{"formula": "Ag6Al", "sg": "C2/m", "xc": "DFT-PBEsol", "density of states within about 0.2 eV of the Fermi energy [states/eV per atom]": 0.279, "Voigt–Reuss–Hill shear modulus [GPa]": 30.81, "Young's modulus E in the Hill approximation [GPa]": 85.10, "VRH Poisson's ratio": 0.381, "polycrystalline P-wave velocity [km/s]": 4.057, "transverse sound velocity v_t of the polycrystalline aggregate [km/s]": 1.778}
{"formula": "LuVO3 perovskite", "case": "(0 0 1) facet, 7.7 Å slab", "xc": "rMS-RPBEl", "density of states within about 0.2 eV of the Fermi energy [states/eV per atom]": 0.253, "degree of spin polarisation around E_F [%]": 100, "largest local spin magnetic moment μ_spin [μ_B]": 1.864}
{"formula": "PtCu4", "sg": "I4/mmm", "case": "(1 1 0) facet, 7.7 Å slab", "xc": "SG4", "density of states within about 0.2 eV of the Fermi energy [states/eV per atom]": 0.395}
{"formula": "TaNb2Ru5", "sg": "Pbam", "case": "(100) surface, 8.1 Å film", "xc": "DFT-PBEsol", "surface energy per unit area [J/m²]": 3.10}